Simulation summary

At the r²SCAN molecular dynamics level, the recoil ejection of SiH3 from the surface of Si(111), with one H on each top Si atom, then modified (added H: 6.9 per nm²) (3.853 eV center-of-mass recoil of SiH3 along the outward normal, with its Si atom 0.68 Å below the highest atom and 1 Si-Si bond to the substrate, cell area 1.15 nm², T = 0 K, one trajectory) shows a potential energy change at 12.41 fs of 0.78 eV, a potential energy change at 24.79 fs of 1.62 eV, a potential energy change at 40.15 fs of 2.38 eV, a potential energy change at 59.95 fs of 3.00 eV and a potential energy change at 88.55 fs of 3.36 eV.